When BeSrF4 (P2_1/c) is calculated with DFT-r2SCAN, the bulk modulus B_0 is 66 GPa.
When a (101)-oriented surface of Cu2LiPSe4 (I-4) is calculated with r2SCAN+rVV10, the surface energy γ is 0.45 J/m^2.
We ran r2SCAN+rVV10 on Ir4Sr5As4Br2F4 (P4/nmm) and found that its bulk modulus B_0 is 70 GPa.
When Cd3S3HCl (C2/c) is calculated with DFT-HSE06, the calculated minimum direct band gap is 2.77 eV and the bandgap calculated with spin–orbit coupling (SOC) is 2.76 eV.
When Sn2Ni (Fm-3m) is calculated with DFT-r2SCAN, the V/N is 20.1 A^3/atom.
We ran DFT-r2SCAN on a H_i center in Co4MgSi2 (P4_2/mnm) and found that its E_bind (single H interstitial) is -0.14 eV, its volume change on inserting one H atom is 1.4 Å^3, its change in the cell's net magnetic moment due to a single hydrogen interstitial is -1.52 μB and its drop in the cell's total magnetization with one H atom added is 1.52 μB.
When TaGe2 (P6222) is calculated with DFT-r2SCAN, the shear elastic modulus is 118 GPa and the Young modulus is 284 GPa.
We ran HSEsol on CuP3 (I-42d) and found that its magnetic moment is 0.00 μB/atom.
We ran DFT-r2SCAN on the (108) surface of Ba4AgCu3S4F4 (P4/nmm) and found that its VBM depth below vacuum is 2.93 eV.
We ran DFT-HSE06 on Ga2Ni5O8 (Immm) and found that its calculated band gap is 3.56 eV.
We ran DFT-HSE06 on AlSbO3 (R-3) and found that its calculated band gap is 3.90 eV.
When the (102) surface of AcRhAsO (P4/nmm) is calculated with DFT-r2SCAN (remark: on (102), next to Rh), the kinetic barrier to dissociation of surface-bound H2 with the r2SCAN meta-GGA is 0.26 eV, the r2SCAN saddle-point energy for H2 dissociation is 0.16 eV and the r2SCAN dissociative adsorption energy of H2 (adjacent fragments) is 0.13 eV.
When VInO4 (Cmcm) is calculated with the study of doping limits (r2SCAN, against HSE06's band edges), the n-type Fermi-level limit below E_C is 0.11 eV and the p-type Fermi level limit above E_v is 1.45 eV.
We ran DFT-r2SCAN on Pt6RhGe (Fm-3m) and found that its shear elastic modulus is 66 GPa and its Young modulus is 181 GPa.
We ran DFT-r2SCAN on WO3 (P4/nmm) and found that its magnetic moment is 0.00 μB/atom.
We ran DFT-r2SCAN on LiCuIn2S4 (I-4) and found that its V/N is 21.9 A^3/atom.
When the (110) surface of La2TiRuO6 (P21/c) is calculated with DFT-r2SCAN, the surface energy γ is 1.64 J/m^2.
We ran DFT (LDA) on Ag5La (P6/mmm) and found that its density is 9.52 g/cm^3 and its DOS at E_F is 0.51 per eV per atom.
When FeCoAs (P-62m) (compare: mixture) is calculated with DFT-PBEsol, the V_PBEsol is 11.89 A^3/atom, the formation energy calculated with the PBEsol functional is -0.170 eV per atom and the highest PBEsol on-site magnetic moment is 2.10 μB.
When Fe3Sn7 (Im-3m) is calculated with DFT-r2SCAN, the density is 7.87 g/cm^3, the ΔE vs. competing phases is 229 meV per atom, the cohesive energy (E_coh) is 3.42 eV per atom and the DOS at E_F is 0.62 per eV per atom.
When BaBi2S4 (C2/c) is calculated with DFT-r2SCAN, the enthalpy of formation is -0.94 eV per atom.
When a (201)-oriented surface of In4Pt2Zr5 (Pbam) is calculated with DFT-r2SCAN, the surface energy γ is 1.58 J/m^2.
We ran the study of doping limits (r2SCAN+rVV10, against HSE06's band edges) on GeSe2 (P4_2/nmc) and found that its p-type Fermi level limit above E_v is -0.65 eV.
When Cu2Mg7Zn19Te27 (Imm2) is calculated with DFT-r2SCAN, the V/N is 29.1 A^3/atom.